W2Ru5SiB2 (P4/mbm) by r²SCAN -> plasma energy 3.37 eV, root-mean-square Fermi velocity 3.83 ×10⁵ m/s, ρλ 18.1 ×10⁻¹⁶ Ω m², lowest free-carrier plasma energy 2.13 eV, largest principal plasma frequency 5.00 eV, best-axis ρλ 8.74 ×10⁻¹⁶ Ω m²
Rb4BiPu3Se8 (No. 166) by r2SCAN+rVV10 -> me* 18.00 mₑ
KMnThSe4 (No. 11) by r2SCAN+rVV10 -> Mn–Se nearest-neighbor distance 2.41 angstrom, Th–Se nearest-neighbor distance 2.86 angstrom, K–Se nearest-neighbor distance 3.27 angstrom
RbNiIrCl6 (No. 149) by r2SCAN+U+rVV10 -> 3p-projected electron count per Cl site in the occupied bands 5.5, occupied Cl 3p band centre relative to the VBM -3.22 eV
RbTlS2 (No. 140) by r2SCAN+rVV10 -> formation energy -0.80 eV per atom
La7Ru2Ge2 (No. 44) by r²SCAN -> La–Ru nearest-neighbor distance 2.65 angstrom, La–Ge nearest-neighbor distance 3.07 angstrom
Ti3OCl7 (No. 8) by r2SCAN+U+rVV10 -> conduction-band effective mass along b 40 mₑ, electron effective mass perpendicular to the bc plane 46 mₑ
Sr4InS5 (No. 79) by r2SCAN+rVV10 -> mean Bader charge on strontium atoms 1.52 e, mean Bader charge on indium atoms 0.97 e, mean Bader charge on sulfur atoms -1.41 e
Ru4Al3Si (No. 123) by r²SCAN -> density of states at the Fermi level 0.62 per eV per atom
silver hexafluorotitanate (No. 162) by r²SCAN (remark: elastically unstable) -> density 4.83 g/cm3
Rb4BiF (No. 63) by r2SCAN+rVV10 -> electron DOS mass mde 0.14 mₑ, conduction band effective density of states Nc at 300 K 1.4e+18 per cm³, ΔE to next CB 1.03 eV, hole effective mass mh* 1.2 mₑ, valence-band density-of-states effective mass 1.4 mₑ, VB effective density of states at 300 K 4.3e+19 per cm³
RbSrH2F (No. 123) by r²SCAN -> mean Bader charge on rubidium atoms 0.85 e, mean Bader charge on strontium atoms 1.57 e, mean Bader charge on hydrogen atoms -0.77 e, mean Bader charge on fluorine atoms -0.88 e
Sc4Rh5In (No. 123) by r²SCAN -> spectral width of the hyperbolic regime 0.00 eV, mean ε2 over 800–2500 nm (interband only, no Drude term) 50
FeAsP (Pmn21) by r²SCAN -> mean Bader charge on iron atoms 0.33 e, mean Bader charge on arsenic atoms -0.10 e, mean Bader charge on phosphorus atoms -0.23 e
TiRhPdSn (I-4m2) by r²SCAN -> reflectance at 450 nm 51 %, reflectance at 550 nm 50 %, reflectance at 633 nm 49 %, reflectance at 650 nm 49 %
Ca3Co(CN)3 (No. 176) by r²SCAN -> me* 0.91 mₑ
NiGa2Se4 (No. 164) by r2SCAN+rVV10 -> me* 0.17 mₑ
Ba2AcPaN4 (No. 10) by r²SCAN -> 6d-projected electron count per Pa site in the occupied bands 2.1, occupied Pa 6d band center relative to the Fermi level -2.28 eV, 5f-projected electron count per Pa site in the occupied bands 1.5, occupied Pa 5f band center relative to the Fermi level -1.33 eV, 2p-projected electron count per N site in the occupied bands 4.1, occupied N 2p band center relative to the Fermi level -1.63 eV
KTaS4 (No. 15) by r2SCAN+rVV10 -> effective mass of holes in the b direction 1.7 mₑ, hole effective mass at 5° from [10−1] 2.1 mₑ, hole effective mass at 4° from [101] 2.9 mₑ
Fe5Si (No. 65) by r²SCAN -> abs. cross section per particle volume (small sphere in water, 400–700 nm) 16 μm²/μm³, abs. cross section per particle volume (small sphere in water, 700–1350 nm) 4.9 μm²/μm³
CoIrAl2 (No. 123) by r²SCAN -> partial DOS of Co 3d states at EF per eV and Co atom 0.24, partial DOS of Ir 5d states at EF per eV and Ir atom 0.15, partial DOS of Al 3p states at EF per eV and Al atom 0.080
La14YZr (No. 123) by r²SCAN -> ⟨V_Bader⟩(La) 35.7 Å^3, ⟨V_Bader⟩(Y) 32.1 Å^3, ⟨V_Bader⟩(Zr) 38.3 Å^3
Gd2Ti4O11 (No. 15) by r²SCAN -> elastic tensor component C11 173 GPa, elastic tensor component C12 116 GPa, elastic tensor component C13 111 GPa, elastic tensor component C22 316 GPa, elastic tensor component C23 120 GPa, elastic tensor component C33 254 GPa
Ti4C2SbS (No. 187) by r²SCAN -> partial DOS of Ti 3d states at EF per eV and Ti atom 0.69, partial DOS of C 2p states at EF per eV and C atom 0.048, partial DOS of Sb 5s states at EF per eV and Sb atom 0.022, partial DOS of Sb 5p states at EF per eV and Sb atom 0.40, partial DOS of S 3p states at EF per eV and S atom 0.035